Calculations on Pd substituting for Cu in SrPt2CuGa (I-4m2) (1 in 5) with BEEF-vdW yield a density of states within about 0.4 eV of the Fermi level of 0.427 states/eV per atom.

Calculations on vanadium at the Mo position (next to 6 Se) in Mo₃NbSe₄Te₄ (P3m1, #156) (1 in 9) with MS0 yield a density of states within about 0.4 eV of the Fermi level of 0.436 states/eV per atom.

Calculations on Al₃TiAg₃Co (P2, #3) with DFT (PBEsol) yield a density of states within about 0.4 eV of the Fermi level of 0.531 states/eV per atom.

With r²SCAN+SOC, we obtain for a neutral Au vacancy (next to 6 Au, 4 Cu and 2 Ga) in Au6Cu3Ga2 (P-1) (33-atom cell) a density of states within about 0.4 eV of the Fermi level of 0.289 states/eV per atom.

With r²SCAN+SOC, we obtain for Sr at the Ca position (Sr_Ca) in BiPd₃Ca₂ (R3̄m, #166) (25% Sr) a density of states within about 0.4 eV of the Fermi level of 0.435 states/eV per atom.

With r²SCAN+SOC, we obtain for Cd at the Mg position (Cd_Mg) in Zn₃LaMg₂ (P6/mmm, #191) (1 in 12) a density of states within about 0.4 eV of the Fermi level of 0.401 states/eV per atom.

With DFT-LDA, we obtain for TiZr₃As₄ (P3m1, #156) a density of states within about 0.4 eV of the Fermi level of 0.419 states/eV per atom.

With DFT (PBEsol), we obtain for neutral Pb on the Ba site (Pb_Ba) in RuPbBa₂O₆ (I4/m, #87) (30-atom cell) a density of states within about 0.4 eV of the Fermi level of 0.373 states/eV per atom, a spin polarisation near the Fermi level of 39.00 %, a net spin moment of the cell of 6.535 μB and a largest spin moment on one atom of 1.380 μB.

Calculations on Ba3AlSb2O9 (P-3m1) with HSE06 hybrid DFT yield a density of states within about 0.4 eV of the Fermi level of 0.054 states/eV per atom.

Calculations on neutral In on the Ga site (In_Ga) in GaInHf₄ (P4/mcc, #124) (24-atom cell) with TASK yield a density of states within about 0.4 eV of the Fermi level of 0.788 states/eV per atom.

With r2SCAN meta-GGA, we obtain for a neutral vacancy on the Y sublattice (V_Y) (6-fold site) in Y₄TeSe₂ (R3̄m, #166) (28-atom cell) a density of states within about 0.4 eV of the Fermi level of 0.609 states/eV per atom.

With r²SCAN+SOC, we obtain for Ba at the La position (Ba_La) in Ru₂LaSrGe₂ (P4mm, #99) (1 in 4) a density of states within about 0.4 eV of the Fermi level of 0.556 states/eV per atom.